Calculated properties

compound; system; theory; remark; result
unsupported 6-cation-layer (100) slab cleaved from ferroelectric o-Hf0.5Zr0.5O2 (Pca21); polar direction c, Hf/Zr/Hf/Zr plane sequence, each surface loses 2 O per 26 Å² cell and gains 2 F per O lost; r2SCAN+rVV10; not checked against measurements; "mean bond length of F bound to 1 cation (at the polarization's negative face) 1.89 Å; mean Bader charge of F bound to 1 cation (at the polarization's negative face) -0.65 e; mean bond length of F bound to 2 cations (at the polarization's negative face) 2.10 Å; mean Bader charge of F bound to 2 cations (at the polarization's negative face) -0.74 e; mean bond length of O bound to 3 cations (at the polarization's negative face) 2.12 Å; mean Bader charge of O bound to 3 cations (at the polarization's negative face) -1.33 e"
freestanding HfO2 membrane with (111) faces and 5 cation layers, derived from the centrosymmetric Pbcn polymorph; indexing cell: 4.9 × 5.7 × 5.2 Å, surface substitution: O → 2 F, count on each face: 2 per 48 Å² cell; r2SCAN+rVV10; not checked against measurements; "mean bond length of F bound to 1 cation (at the surface) 1.90 Å; mean Bader charge of F bound to 1 cation (at the surface) -0.68 e; mean bond length of F bound to 2 cations (at the surface) 2.10 Å; mean Bader charge of F bound to 2 cations (at the surface) -0.75 e; mean bond length of O bound to 2 cations (at the surface) 1.96 Å; mean Bader charge of O bound to 2 cations (at the surface) -1.24 e"
a free-standing (110) film of 8 cation layers cut from polar orthorhombic (Pca21) ZrO2; polar axis c, with 1 HF taken up on each face per 37 Å² cell; r2SCAN+rVV10; not checked against measurements; "mean bond length of F bound to 1 cation (at the surface) 1.96 Å; mean Bader charge of F bound to 1 cation (at the surface) -0.74 e; mean bond length of O bound to 3 cations (at the surface) 2.11 Å; mean Bader charge of O bound to 3 cations (at the surface) -1.31 e; mean bond length of OH bound to 2 cations (at the surface) 2.21 Å; mean Bader charge of OH bound to 2 cations (at the surface) -0.70 e"
a free-standing (001) film of 6 cation layers cut from anatase (I41/amd) TiO2; 2×2 cell, with 3 × (O replaced by 2 F) on each face per 57 Å² cell; r2SCAN+rVV10; not checked against measurements; "mean bond length of F bound to 1 cation (at the surface) 1.75 Å; mean Bader charge of F bound to 1 cation (at the surface) -0.58 e; mean bond length of F bound to 2 cations (at the surface) 1.96 Å; mean Bader charge of F bound to 2 cations (at the surface) -0.72 e; mean bond length of O bound to 2 cations (at the surface) 1.81 Å; mean Bader charge of O bound to 2 cations (at the surface) -1.07 e"
isolated slab of 8 cation layers cleaved from bulk α-Al2O3 (corundum, R-3c) along the (0001) plane; reference cell for hkl: 4.8 × 4.8 × 13.0 Å, adsorbate loading per face: 1 HF per 20 Å²; r2SCAN+rVV10; not checked against measurements; "mean bond length of F bound to 1 cation (at the surface) 1.64 Å; mean Bader charge of F bound to 1 cation (at the surface) -0.85 e; mean bond length of O bound to 3 cations (at the surface) 1.80 Å; mean Bader charge of O bound to 3 cations (at the surface) -1.65 e; mean bond length of OH bound to 3 cations (at the surface) 1.94 Å; mean Bader charge of OH bound to 3 cations (at the surface) -0.86 e"